According to r2SCAN+rVV10, the reaction O-H* + Ru(tmm)(CO)3 → O-Ru(CO)3(tmm·H)* (Ru(tmm)(CO)3 = tricarbonyl(trimethylenemethane)ruthenium) at a full inhibitor layer of aniline (bound by aniline → C6H6N* + H*; 1.4 per nm²) on a-SiO2 in the dried state (surface concentration of free OH: 1.4/nm²) with Si sites that are strained and exposed (surface cell area 1.45 nm²) (remark: not checked against measurements; a higher saddle may lie on the way; an unconfirmed saddle; one patch of a glass that a learned potential made; the slab has a lower form) has a transition-state energy (relative to the separated reactants) of 0.50 eV, an activation barrier (from the adsorbed state) of 1.17 eV and a shift of the transition-state energy by the inhibitor (inhibited less uninhibited surface, each at its best site) of 0.29 eV.